r2SCAN run on GdRu2Si (Cmcm), (130) surface finished: specific surface energy = 1.82 J m⁻²
r2SCAN run on Li3BiZn2O6 (C2/m), (10-1) surface finished: specific surface energy = 0.82 J m⁻²
r2SCAN+rVV10 run on BaSrO2 (R-3m), (10-14) surface finished: specific surface energy = 0.61 J m⁻²
r2SCAN run on Al1 Co8 Fe7(100) surface (Pm-3m) finished: specific surface energy = 2.89 J m⁻²
r2SCAN run on Mg7PtV16O48 (P-1), (101) surface finished: specific surface energy = 0.79 J m⁻²
r2SCAN run on C3 Ta2 W1(20-21) surface (P-6m2) finished: specific surface energy = 2.94 J m⁻²
r2SCAN run on Ge1 O4 Ti1(110) surface (Cmmm) finished: specific surface energy = 1.05 J m⁻²
r2SCAN+rVV10 run on CsYTe4 (P4/nbm), (110) surface finished: specific surface energy = 0.44 J m⁻²
r2SCAN run on Ge1 Ir1 V1(111) surface (F-43m) finished: specific surface energy = 2.02 J m⁻²
r2SCAN run on Al1 O6 Pd2(001) surface (P2/m) finished: specific surface energy = 0.68 J m⁻²
r2SCAN run on KNiCr4S8 (C2/m), (20-1) surface finished: specific surface energy = 0.42 J m⁻²
r2SCAN run on PtGeSe (P213), (100) surface finished: specific surface energy = 1.05 J m⁻²
r2SCAN+U run on In2 O7 Pt2(110) surface (Fd-3m) finished: specific surface energy = 1.83 J m⁻²
r2SCAN run on Se4 Si1 Zn2(101) surface (I-42m) finished: specific surface energy = 0.31 J m⁻²
r2SCAN run on Zr3MoN6 (Ia-3), (110) surface finished: specific surface energy = 1.21 J m⁻²
r2SCAN run on In1 O6 Pa1 Ra2(102) surface (P4/mmm) (remark: may be polar) finished: specific surface energy = 1.17 J m⁻²
r2SCAN+rVV10 run on Ba3 S1 Sn1(100) surface (Pnma) finished: specific surface energy = 0.53 J m⁻²
r2SCAN run on zirconium tin carbide MAX phase(0001) surface (P6_3/mmc) finished: specific surface energy = 1.88 J m⁻²
r2SCAN run on Ag3 P1 Se4(010) surface (Pmn2_1) finished: specific surface energy = 0.14 J m⁻²
r2SCAN+rVV10 run on Ag2MgSiSe4 (I-4), (132) surface (remark: perhaps lowered by a distortion) finished: specific surface energy = 0.59 J m⁻²
r2SCAN run on Be1 Pt1(100) surface (P2_13) finished: specific surface energy = 1.86 J m⁻²
r2SCAN run on Ba24HgHf5O36 (P-1), (10-1) surface (remark: may be polar) finished: specific surface energy = 0.75 J m⁻²
r2SCAN run on Ge1 Mn4 P1(101) surface (Pnma) finished: specific surface energy = 1.48 J m⁻²
r2SCAN+rVV10 run on B4 La1 Mo1(010) surface (Cmmm) finished: specific surface energy = 2.39 J m⁻²